DFT results

formula  space group  system  experiment  method  remark  result
HgTe  P3221  (10-10) surface, 9.1 Å film  -  PBEsol  -  mean distance to the nearest neighbour 2.770 Å; distance between the film's outermost nuclei 9.357 Å; shortest distance between two atoms 2.691 Å
kieserite-type H2FeSO5  -  -  -  AM05  not the ground state  calculated widest gap near the Fermi level 1.173 eV; calculated gap between filled and empty levels 0.000 eV
Nb3W  Fm-3m  (110) surface, 9.2 Å film  -  PBE  -  density of states within about 0.2 eV of the Fermi level 1.083 states/eV per atom
(100) tetragonal LaIrGe3 surface  I4mm, #107  4.4 Å film  -  PET-OMAD-S (machine-learned potential)  -  surface energy 1.01 J/m²
zinc-blende AlN  -  neutral nitrogen interstitial, 32-atom cell, Al-rich  -  r2SCAN  -  formation energy 8.79 eV
(111) cubic Co3Cu surface  Pm-3m, #221  4.1 Å film  -  PBE  -  mean distance to the nearest neighbour 2.400 Å; distance between the film's outermost nuclei 2.305 Å; shortest distance between two atoms 2.360 Å
(11-20) hexagonal Co3Ge2 surface  P-6m2, #187  3.9 Å film  -  PBE  -  work function 4.76 eV
monoclinic ZrMoSe2Te2  Pm, #6  two-dimensional structure, 2 layers  -  rev-vdW-DF2  doubtful  cleavage energy 0.39 J/m²
hexagonal ScIn2GaO6  P-6m2, #187  -  -  SevenNet-l3i5 (machine-learned potential)  -  shear modulus (Hill average) 61.61 GPa; Young's modulus (Hill average) 162.8 GPa; elastic constant C11 232.0 GPa; elastic constant C12 132.4 GPa; elastic constant C13 99.29 GPa; elastic constant C33 243.2 GPa
PdNiGeSi  Pm  neutral Ni vacancy (site 2 of 2), 32-atom cell, from the pure elements  -  r2SCAN  doubtful: it includes the strain energy of another functional's geometry  formation energy 1.36 eV
CdCl2-type MnCl2  -  -  formation enthalpy = -481.3 kJ/mol (scacchite, 298.15 K)  SevenNet-l3i5 (machine-learned potential)  not the ground state; doubtful: it includes the strain energy of another functional's geometry  formation energy -1.14 eV per atom
Pd5Pt7Zn2Al2  I-42m  -  -  PBE  -  calculated band gap 0.00 eV
rhombohedral LaY2AlO6  R3, #146  -  -  PBEsol  -  static dielectric constant 20.1
marcasite-type RuSb2  -  -  -  RPBE  -  calculated gap between filled and empty levels 0.068 eV
monoclinic Hf2ZrS4Te2  C2/m, #12  -  -  MACE-MPA-0 (machine-learned potential)  doubtful: it includes the strain energy of another functional's geometry  formation energy -1.31 eV per atom
rhombohedral InGaSSe  R3m, #160  two-dimensional structure, 2 layers  -  LDA  -  calculated band gap 1.18 eV